Calculated properties

vdW-DF-C09 predicts that NaOsF6 (R-3m) (remark: without LO-TO splitting) has an ω_max(Γ) of 669 cm^-1.
HSE06 hybrid DFT predicts that Ge3Si3C2 (Pmm2, no. 25) (pressure: 1.5 GPa) (remark: without LO-TO splitting) has an ω_max(Γ) of 664 cm^-1.
HSE06+D3 gives hcp Ar (P63/mmc) (at 8 GPa) (remark: without LO-TO splitting) an ω_max(Γ) of 196 cm^-1.
DFT (PBEsol) gives SrZrSi2O7 (C2, no. 5) ((001)-plane biaxial strain: -1%) (remark: without LO-TO splitting) an ω_max(Γ) of 965 cm^-1.
PET-OMAD-S (machine-learned potential) predicts that In2Al3P3Sb2 (R3m, no. 160) (remark: without LO-TO splitting) has an ω_max(Γ) of 428 cm^-1.
r2SCAN meta-GGA gives GaIn4As3P2 (R3m) (at 1 GPa) (remark: without LO-TO splitting) an ω_max(Γ) of 336 cm^-1.
SevenNet-0 (machine-learned potential) predicts that Al4PN2Sb (Pm, no. 6) (remark: without LO-TO splitting) has an ω_max(Γ) of 543 cm^-1.
MACE-MPA-0 (machine-learned potential) predicts that Y2SbO2 (I4/mmm) (remark: without LO-TO splitting) has an ω_max(Γ) of 508 cm^-1.
PET-OMAD-S (machine-learned potential) gives TaZrMo2P4 (Pmm2, no. 25) (remark: without LO-TO splitting) an ω_max(Γ) of 420 cm^-1.
DFT (PBEsol) gives LaNiGe2Sn (I4mm, no. 107) (with the lattice vectors of LaPtGe2Sn) (remark: without LO-TO splitting) an ω_max(Γ) of 207 cm^-1.
PET-OMat-S (machine-learned potential) predicts that Sr2CuAgP2 (P-6m2, no. 187) (remark: without LO-TO splitting) has an ω_max(Γ) of 266 cm^-1.
WC predicts that CsFeF6 (R-3m) (remark: without LO-TO splitting) has an ω_max(Γ) of 671 cm^-1.
PET-OMat-S (machine-learned potential) predicts that TaMo5 (Cmmm, no. 65) (pressure: 5 GPa) (remark: without LO-TO splitting) has an ω_max(Γ) of 265 cm^-1.
vdW-DF2 gives K2AuF (R-3m, no. 166) (remark: without LO-TO splitting) an ω_max(Γ) of 178 cm^-1.
DFT (PBEsol) gives AuCu4 (I4/mmm) (remark: without LO-TO splitting) an ω_max(Γ) of 235 cm^-1.
r2SCAN meta-GGA gives TiWPtAl3 (Amm2, no. 38) (remark: without LO-TO splitting) an ω_max(Γ) of 380 cm^-1.
MACE-MPA-0 (machine-learned potential) gives Mn3PtN antiperovskite (with the lattice vectors of Mn3CuN) (remark: without LO-TO splitting) an ω_max(Γ) of 636 cm^-1.
r2SCAN meta-GGA gives SnGe3C2 (Cm, no. 8) (pressure: 8 GPa) (remark: without LO-TO splitting) an ω_max(Γ) of 1026 cm^-1.
PET-MAD-S 1.6 (machine-learned potential) predicts that La2AlTe (Cmcm) (remark: without LO-TO splitting) has an ω_max(Γ) of 221 cm^-1.
r2SCAN meta-GGA gives V2MoO8 (Cmm2, no. 35) ((001)-plane biaxial strain: -2%) (remark: without LO-TO splitting) an ω_max(Γ) of 1045 cm^-1.
r2SCAN meta-GGA predicts that Ta2ZnAl (Amm2, no. 38) ((001)-plane biaxial strain: +1%) (remark: without LO-TO splitting) has an ω_max(Γ) of 378 cm^-1.
PET-OMat-S (machine-learned potential) predicts that KSrMgIn (F-43m, no. 216) (remark: without LO-TO splitting) has an ω_max(Γ) of 142 cm^-1.
r2SCAN+rVV10 predicts that InGeTe (R-3m) (remark: without LO-TO splitting) has an ω_max(Γ) of 256 cm^-1.
r2SCAN meta-GGA gives RbLaO2 (R3m, no. 160) (remark: without LO-TO splitting) an ω_max(Γ) of 419 cm^-1.
HSE06 hybrid DFT gives Sr2SiS4 (Ama2) (remark: without LO-TO splitting) an ω_max(Γ) of 542 cm^-1.
HISS predicts that WRu3Al2 (P4/mmm, no. 123) ((100)-plane biaxial strain: -1%) (remark: without LO-TO splitting) has an ω_max(Γ) of 421 cm^-1.
DFT (PBEsol) gives Ti2Al3 (Fdd2, no. 43) (remark: without LO-TO splitting) an ω_max(Γ) of 416 cm^-1.
MACE-MPA-0 (machine-learned potential) gives MgSc2C (R-3m, no. 166) (with the lattice vectors of MgSc2O) (remark: without LO-TO splitting) an ω_max(Γ) of 456 cm^-1.
DFT (PBEsol) predicts that Ag2RuBr6 (Fm-3m, no. 225) (remark: not the ground state; without LO-TO splitting) has an ω_max(Γ) of 268 cm^-1.
vdW-DF2 gives AuGaTe2 (I-42d, no. 122) (remark: without LO-TO splitting) an ω_max(Γ) of 166 cm^-1.
r2SCAN meta-GGA gives BeCuP (F-43m, no. 216) (remark: without LO-TO splitting) an ω_max(Γ) of 381 cm^-1.
r2SCAN meta-GGA predicts that Nb4N5 (I4/m, no. 87) ((001)-plane biaxial strain: +1.6%) (remark: without LO-TO splitting) has an ω_max(Γ) of 621 cm^-1.